DFT results

Compound  Symmetry  System  Method  Remark  Result
amorphous Al2O3 with 7.2 OH per nm²  -  inhibitor layer of hexafluoroacetylacetone (enol) (bound by Hhfac + OH* → C5HO2F6* + H2O), 1.11 nm² cell  HSE06-D3(BJ)//r²SCAN+rVV10  r2SCAN+rVV10 missed its lab check on layers' densities and losses; one patch of a glass that a learned potential made; the slab has a lower form  maximum coverage before sites run out or added molecules gain over 1.0 eV less than the first 1.8 molecules per nm²
gas-phase electron-impact dissociative ionization e + TiH<sub>2</sub>F → TiHF⁺ + H + 2e  -  -  B2GP-PLYP-D3(BJ)//ωB97X-D3(BJ)  not checked against measurements  0 K thermochemical threshold energy 10.26 eV
normal O site near the interface of an amorphous HfO<sub>2</sub> film on amorphous In<sub>3</sub>GaZn<sub>2</sub>O<sub>8</sub>  -  4.0 Å into the amorphous In3GaZn2O8 from interface 1, total charge +1, reaction: O-H → H on another O, sought towards the channel's middle  HSE06  one path at one site in one model; not checked against measurements  forward barrier height 0.21 eV
MoSi<sub>2</sub> (molybdenum disilicide)  I4/mmm, #139  freestanding (101) thin film (t = 0.59 nm), 6 atomic layers, Si termination top and bottom, bulk-truncated d<sub>12</sub>(Si–Mo) = 0.99 Å, ordered O adatoms (7.4 nm⁻²) on the top face only  PBEsol on rescaled r²SCAN geometries  -  density of states at the Fermi energy per conductor atom 0.802 states/(eV atom)
a-SiO<sub>2</sub> with 4.1 surface OH sites per nm²  -  band of the rock of CH3 bonded to C (mixed with the C-C stretch of CH3 bonded to C; the higher in wavenumber of 2 such; 2 modes per cell) at the reacting site after the step O-H* + O-Hf(NEtMe)3* → (O)2Hf(NEtMe)2* + HNEtMe (earlier: Hf(NEtMe)4 binds at O-H and loses NEtMe as HNEtMe), slab model with a cell area of 1.5 nm²  PBEsol  such values missed their lab check in r2SCAN+rVV10; one small patch, and a learned potential made the glass; the product may have lower forms  harmonic band position averaged over modes with intensities as weights 1048 cm⁻¹
zinc blende Al0.67Sc0.33N with Mg on 18.8% of the cation sites and compensating vacancies on 6.25% of the N sites  -  stress-free, one quasi-random Al23Sc16Mg9N45 cell  r2SCAN  not checked against measurements  a-axis lattice constant 4.634 angstrom
bixbyite In2O3  Ia-3  Sc on In's site, C2-symmetric In site, neutral, 1e20 defects/cm³  PBEsol (partly with r²SCAN force constants) + T-matrix and Boltzmann transport  the same calculation in r2SCAN missed its lab check  phonon thermal conductivity at 300 K with the defect's mass mismatch but unchanged force constants 12.4 W/(m K); κ<sub>lat</sub> at 300 K with the defect modeled as a pure force-constant perturbation 12.7 W/(m K)
clean (010)-oriented NiSi surface (Pnma convention, b shorter than a and c)  -  Ga atom (bonded to 3 C, and to 2 Ni of the surface) of intact adsorbed GaMe3, at a coverage of 0.89/nm²  r²SCAN ΔSCF on r²SCAN+rVV10 geometries  not checked against measurements; the thin slab distorts; the surface is metastable, as it has a lower form; at best metastable, as a reacted form is lower  core-level Ga 2p3/2 binding-energy shift (relative to Ga bonded to 3 C in gaseous GaMe3, after adding the adsorbate-free surface's work function) -2.26 eV; initial-state part of the Ga 2p3/2 shift (relative to Ga bonded to 3 C in gaseous GaMe3, after adding the adsorbate-free surface's work function) 0.47 eV; final-state (screening) part of the Ga 2p3/2 shift (relative to Ga bonded to 3 C in gaseous GaMe3, after adding the adsorbate-free surface's work function) -2.73 eV
polar orthorhombic (Pca21) HfO2  -  clamped to the polar phase's (001) plane at -1% biaxial strain, in its own lowest orientation  r2SCAN  not checked against measurements  energy referenced to the polar Pca21 film 0.0 meV per formula unit
Mo(C2H5)Cp2Cl adsorbed on Mo(110)  -  -  rev-vdW-DF2  this method missed its lab check; some starts fell apart, so it may be short-lived  E<sub>form</sub> using solid Mo and CH<sub>4</sub>, HCl and H<sub>2</sub> gases as references 7.40 eV
lithium ad-atom on a free-standing single sheet of hexagonal BN  -  -  r²SCAN+rVV10  the conduction band edge is a weakly bound state; such values missed their lab check  transition level ε(0/+1) measured down from the CBM 2.57 eV
Sm-type lithium metal  -  crystal structure from r2SCAN  LAK + Boltzmann transport with a constant mean free path  not checked against measurements  transverse Lorentz-force magnetoresistance Δρ/ρ (mean over three axes, B × MFP = 100 T nm) 0.93 %; transverse Lorentz-force magnetoresistance Δρ/ρ (mean over three axes, B × MFP = 1000 T nm) 15 %; orbital LMR at B × MFP = 100 T nm (mean of three axes) 0.065 %; orbital LMR at B × MFP = 1000 T nm (mean of three axes) 1.6 %